{"formula": "monoclinic Ca8NiAu2", "sg": "C2/m, #12", "xc": "r2SCAN", "imaginary dielectric function ε2 (interband only) at 0.5 eV": 69, "imaginary dielectric function ε2 (interband only) at 0.75 eV": 43, "imaginary dielectric function ε2 (interband only) at 1 eV": 28, "imaginary dielectric function ε2 (interband only) at 1.25 eV": 21, "imaginary dielectric function ε2 (interband only) at 1.5 eV": 15, "imaginary dielectric function ε2 (interband only) at 2 eV": 8.6}